DFT results

Compound & Space group & System & Theory & Ionisation energy [eV] \\
\hline
ordered Zr₀.₅Ti₀.₅O₂ & No. 51 & (100) face, 5.8 Å thick layer & r2SCAN0 & 8.09 \\